DFT results

When the gas-phase reaction cyclo[CH(CH(CH3)2)CH2CH2CH(CH3)CH2CH2] → cyclo[CH(CH(CH3)2)CH2CH2CH(CH3)CHCH] + H2 is calculated with PBE0-D3(BJ) (remark: not checked against measurements), the ΔH_rxn at 298 K is 126.4 kJ/mol and the reaction entropy at 298 K and 1 bar is 133 J/(mol K).
When the gas-phase silylation HfI4 + SiH4 → Hf(SiH3)I3 + HI is calculated with r2SCAN-D4//ωB97X-D3(BJ) (remark: not checked against measurements), the heat of reaction ΔH at 298 K is 188.3 kJ/mol.
We ran r2SCAN-D4//ωB97X-D3(BJ) on the exchange reaction MoBr4(g) + SiH2Cl2(g) → MoBr3Cl(g) + SiH2BrCl(g) (remark: not checked against measurements) and found that its heat of reaction ΔH at 298 K is 11.9 kJ/mol.
When the gas-phase reaction InH2(iBu) → InH + isobutane is calculated with r2SCAN-D4//PBE0-D3(BJ) (remark: not checked against measurements), the heat of reaction at 298 K (ΔH, negative if exothermic) is -18.1 kJ/mol.
We ran ωB97M(2)//PBE0-D3(BJ) on the gas-phase reaction SnCl4 + HF → SnFCl3 + HCl (remark: not checked against measurements) and found that its heat of reaction at 298 K (ΔH, negative if exothermic) is 28.5 kJ/mol.
We ran RPBE//PBE0-D3(BJ) on the gas-phase reaction Al(CH3CH(CH2)CH3)2(Me-amd) → AlH(CH3CH(CH2)CH3)(Me-amd) + CH3C(CH2)CH3 (Me-amd: N,N'-dimethylacetamidinate) (remark: not checked against measurements) and found that its ΔH_rxn at 298 K is 53.4 kJ/mol.
When the gas-phase reaction Co(acac)2 + HF → CoF(acac) + Hacac (acac: acetylacetonato) is calculated with ωB97M-V//PBE0-D3(BJ) (remark: not checked against measurements), the heat of reaction at 298 K (ΔH, negative if exothermic) is 79.8 kJ/mol, the Gibbs free energy of reaction at 298 K and 1 bar is 61 kJ/mol, the Gibbs free energy of reaction at 500 K and 1 bar is 47 kJ/mol and the Gibbs free energy of reaction at 700 K and 1 bar is 34 kJ/mol.
When the gas-phase protolysis CuCl + HN(CH3)2 → Cu(N(CH3)2) + HCl is calculated with PW6B95-D3(BJ)//ωB97X-D3(BJ) (remark: the same calculation in ωB97M-V missed its lab check on transition metals' reaction enthalpies), the heat of reaction ΔH at 298 K is 148.2 kJ/mol.
We ran ωB97M(2)//PBE0-D3(BJ) on the gas-phase reaction Ga(acac)3 + HF → GaF(acac)2 + Hacac (acac: acetylacetonato) (remark: not checked against measurements) and found that its heat of reaction at 298 K (ΔH, negative if exothermic) is 22.5 kJ/mol.
We ran PBE0-D3(BJ)//ωB97X-D3(BJ) on the exchange reaction Nb(CH3)3Cl2(g) + AlCl3(g) → Nb(CH3)2Cl3(g) + Al(CH3)Cl2(g) (remark: not checked against measurements) and found that its heat of reaction ΔH at 298 K is -15.6 kJ/mol.
When the gas-phase reaction SEt2 → SHEt + C2H4 is calculated with ωB97M-V//PBE0-D3(BJ) (remark: not checked against measurements), the heat of reaction at 298 K (ΔH, negative if exothermic) is 92.0 kJ/mol, the Gibbs free energy of reaction at 298 K and 1 bar is 43 kJ/mol, the Gibbs free energy of reaction at 500 K and 1 bar is 8 kJ/mol and the Gibbs free energy of reaction at 700 K and 1 bar is -26 kJ/mol.
We ran optB88-vdW//PBE0-D3(BJ) on the gas-phase reaction Al(N(CH3)2)Br2 → AlHBr2 + CH3NCH2 (remark: not checked against measurements) and found that its ΔH_rxn at 298 K is 171.6 kJ/mol.
When the gas-phase reaction As(NiPr2)3 → As(NHiPr)(NiPr2)2 + propene is calculated with r2SCAN-D4//PBE0-D3(BJ) (remark: not checked against measurements), the heat of reaction at 298 K (ΔH, negative if exothermic) is 36.7 kJ/mol.
We ran RPBE//PBE0-D3(BJ) on the gas-phase reaction AlH2(MeCp) → AlH + cyclo[C(CH3)CHCH2CHCH] (remark: not checked against measurements) and found that its ΔH_rxn at 298 K is 170.3 kJ/mol.
We ran PW6B95-D3(BJ)//ωB97X-D3(BJ) on the gas-phase ligand exchange Mo(CH2CHCH2)Cp(CO)2 + BH3 → MoHCp(CO)2 + BH2CH2CHCH2 (remark: not checked against measurements) and found that its heat of reaction ΔH at 298 K is 124.3 kJ/mol.
When the gas-phase reaction AlH2(dmap) → AlH2(CH3NCH2CH(CH3)O) + CH3 (dmap: 1-dimethylamino-2-propoxide) is calculated with ωB97M-V//PBE0-D3(BJ) (remark: not checked against measurements), the ΔH_rxn at 298 K is 328.9 kJ/mol.
When the gas-phase reaction between WO2Cl2 and Si2H6 yielding the addition product W(SiH3O)2Cl2 is calculated with PBE0-D3(BJ)//ωB97X-D3(BJ) (remark: not checked against measurements; strong spin-orbit coupling is left out), the heat of reaction ΔH at 298 K is -64.2 kJ/mol.
When the gas-phase formation of Co(SiH3)(CO)3 and SiH3CH2CHCH2 from Co(CH2CHCH2)(CO)3 and Si2H6 by silylation is calculated with CCSD(T)//ωB97X-D3(BJ) (remark: not checked against measurements; a large T1 diagnostic), the heat of reaction ΔH at 298 K is 67.2 kJ/mol.
We ran PW6B95-D3(BJ)//ωB97X-D3(BJ) on the gas-phase protolysis SiHCl3 + H2O2 → SiHCl2OOH + HCl and found that its heat of reaction ΔH at 298 K is -2.0 kJ/mol.
We ran r2SCAN-D4//ωB97X-D3(BJ) on the gas-phase reaction MoOF4 + C6H5OH → MoO(OC6H5)F3 + HF (second reactant: a molecular model of a phenolic hydroxyl; surface modeled: an oxidised carbon mask, or a resist) (remark: not checked against measurements) and found that its heat of reaction ΔH at 298 K is -0.4 kJ/mol.
We ran r2SCAN-D4//PBE0-D3(BJ) on the gas-phase reaction Al(CH2CHCH2)(CH3)2 → Al(CH2CHCH2)(CH3) + CH3 (remark: not checked against measurements) and found that its ΔH_rxn at 298 K is 299.2 kJ/mol.
We ran r2SCAN-D4//ωB97X-D3(BJ) on the gas-phase ligand exchange TiBr4 + SiH2Cl2 → TiHBr3 + SiHBrCl2 (remark: not checked against measurements) and found that its heat of reaction ΔH at 298 K is 99.4 kJ/mol.
We ran r2SCAN-D4//PBE0-D3(BJ) on the gas-phase reaction SiH2(NHtBu)2 → Si(NHtBu)2 + H2 and found that its heat of reaction at 298 K (ΔH, negative if exothermic) is 132.8 kJ/mol.
We ran r2SCAN-D4//PBE0-D3(BJ) on the gas-phase reaction Zr(NiPr2)(OMe)3 → Zr(NHiPr)(OMe)3 + propene (remark: not checked against measurements) and found that its heat of reaction at 298 K (ΔH, negative if exothermic) is 70.2 kJ/mol.
We ran ωB97M-V//PBE0-D3(BJ) on the gas-phase reaction P(CH3)3 → P(CH3)2 + CH3 and found that its ΔH_rxn at 298 K is 313.6 kJ/mol.
We ran r2SCAN-D4//PBE0-D3(BJ) on the gas-phase reaction SeH(OMe) → SeH2 + HCHO (remark: not checked against measurements) and found that its heat of reaction at 298 K (ΔH, negative if exothermic) is -13.2 kJ/mol.
When the gas-phase reaction Ga(NHMe)3 → GaH(NHMe)2 + HN=CH2 is calculated with ωB97M-V//PBE0-D3(BJ) (remark: not checked against measurements), the heat of reaction at 298 K (ΔH, negative if exothermic) is 120.6 kJ/mol, the Gibbs free energy of reaction at 298 K and 1 bar is 74 kJ/mol, the Gibbs free energy of reaction at 500 K and 1 bar is 40 kJ/mol and the Gibbs free energy of reaction at 700 K and 1 bar is 6 kJ/mol.
We ran ωB97M(2)//PBE0-D3(BJ) on the gas-phase reaction SiCl3I → SiCl3 + I and found that its ΔH_rxn at 298 K is 304.5 kJ/mol.
We ran PBE0-D3(BJ) on the gas-phase reaction Si(nBu)(NMe2)3 → SiH(NMe2)3 + C4H8 (C4H8: 1-butene) (remark: not checked against measurements) and found that its heat of reaction at 298 K (ΔH, negative if exothermic) is 130.1 kJ/mol and its reaction entropy at 298 K and 1 bar is 178 J/(mol K).
When the gas-phase protolysis WO2Cl2 + CH3OH → WO2(CH3O)Cl + HCl is calculated with PW6B95-D3(BJ)//ωB97X-D3(BJ) (remark: the same calculation in ωB97M-V missed its lab check on transition metals' reaction enthalpies), the heat of reaction ΔH at 298 K is -0.2 kJ/mol.
We ran ωB97M-V//PBE0-D3(BJ) on the gas-phase reaction Al(N(CH3)2)2(CH3O) → Al(N(CH3)2)(CH3O) + N(CH3)2 (remark: not checked against measurements) and found that its ΔH_rxn at 298 K is 388.2 kJ/mol.
When the abstraction WBr5(g) + SiH3(g) → WBr4(g) + SiH3Br(g) is calculated with PW6B95-D3(BJ)//ωB97X-D3(BJ) (remark: the same calculation in ωB97M-V missed its lab check on transition metals' reaction enthalpies; strong spin-orbit coupling is left out), the heat of reaction ΔH at 298 K is -197.6 kJ/mol.